Simulation summary

Within PBE, the (110) surface of Ni3Zn2Ga in #123 (3.9 Å film) is found to have a mean nearest-neighbour distance of 2.444 Å, a film thickness (nucleus to nucleus) of 2.672 Å and a shortest interatomic distance d_min of 2.431 Å.

The (010) surface of Fe2CoNi in #8 (6.3 Å film) was studied in PBE, where its mean nearest-neighbour distance equals 2.399 Å, its film thickness (nucleus to nucleus) equals 4.918 Å and its shortest interatomic distance d_min equals 2.351 Å.

Within PBE+D3(BJ), an isolated sheet of CdGeI4 in #6 (3 layers) is found to have a mean nearest-neighbour distance of 3.000 Å, a vertical distance between the top and bottom atoms of 17.30 Å and a mean interlayer distance of 6.890 Å.

Within PBEsol, the (10-11) surface of Li2SnN2 in P-3m1 (7.5 Å film) is found to have a mean nearest-neighbour distance of 1.941 Å, a film thickness (nucleus to nucleus) of 8.838 Å and a shortest interatomic distance d_min of 1.821 Å.